Rb2HgGeSe4 [I-42m] by HSE06 => calculated band gap 2.60 eV
Ti2V4CN5 [P3m1], on the lattice of Ti2W4CN5 by r²SCAN => magnetization M 0.22 μB per atom
rhombohedral germanium telluride, +1.5% shear strain between [0001] and [1-100] by HSE06 (remark: doubtful: the differences between the cells may be largely numerical noise or rounding; without LO-TO splitting) => maximum zone-center phonon frequency (no LO-TO splitting) 156 cm⁻¹; vs measured: unstrained GeTe (rhombohedral, R3m): highest zone-centre phonon = 123 cm⁻¹ (A1 mode, Raman)
Sn3CSi6 [Cm] by HSE06 => cell volume per atom 21.6 A^3/atom
A15 Mo3Sn, -1.6% biaxial strain in the (110) plane by r²SCAN => cell volume per atom 16.2 A^3/atom
Cs2NaInCl4 [P2/m] by r²SCAN => mean high-frequency relative permittivity 2.869, n∞ (orientational average) 1.694
Co6N [P-31m] by r2SCAN+rVV10 => electronic density of states near the Fermi level (within about 0.2 eV) 0.818 states/eV per atom, spin polarization ratio near the Fermi energy -58.83 %, maximum site-projected spin moment 1.932 μB
Al5As4Sb [Imm2] by GFN1-xTB (tight binding) (remark: without LO-TO splitting) => maximum zone-center phonon frequency (no LO-TO splitting) 370 cm⁻¹
K2LaBiS4 [P2/m] by LDA => cell volume per atom 26.5 A^3/atom
VCuPd2 [I-4m2] by HSE12s (remark: doubtful) => cell volume per atom 14.4 A^3/atom
K2B2ZrO6 [R-3m] by GGA-PBEsol => enthalpy of formation -2.71 eV per atom
Rb4HI3 [Pm-3m] by PET-OMAD-S (machine-learned potential) => cell volume per atom 45.6 A^3/atom
MgSn2 [C2/m] by r2SCAN+D3(BJ)-ATM => calculated band gap 0.00 eV
ZnHgS2 [Pmn21] by GGA-PBEsol => calculated band gap 0.49 eV
MgBe2Se3 [Cc] by PET-OMAD-S (machine-learned potential) => bulk modulus 64 GPa
Na3Ag3Sb2 [R-3m] by vdW-DF2 => calculated band gap 0.51 eV
CdYZn4 [P6/mmm] by MACE-MPA-0 (machine-learned potential) => elastic stiffness coefficient c44 18.04 GPa, Poisson's ratio (Voigt–Reuss–Hill average) 0.304, isotropic aggregate VP 3.903 km/s, polycrystalline shear wave velocity 2.069 km/s, elastic-constant Debye temperature TD 259.3 K
CuAg8 [I4/mmm] by EAM (force field) => cell volume per atom 16.6 A^3/atom
Ti2Cr [Cmcm] by SevenNet-l3i5 (machine-learned potential) => lowest zone-center optical phonon frequency (negative if imaginary) 110.3 cm⁻¹
ScTa3Ag4 [I4mm] by HSE06 => bulk modulus 133 GPa
CdBeZn2S4 [P3m1] by r²SCAN => electron effective mass 0.23 m_e
BaCaMo4O8 [Amm2] by PET-OMat-S (machine-learned potential) (remark: doubtful: it relaxed to a cell whose proportions differ from the given one's by over 8%; without LO-TO splitting) => maximum zone-center phonon frequency (no LO-TO splitting) 583 cm⁻¹
Al3BN2As2 [Cm] by PET-MAD-S 1.6 (machine-learned potential) => enthalpy of formation -0.62 eV per atom
Au3Ag2 [C2/m], at 2 GPa by r²SCAN => lowest zone-center optical phonon frequency (negative if imaginary) 61.76 cm⁻¹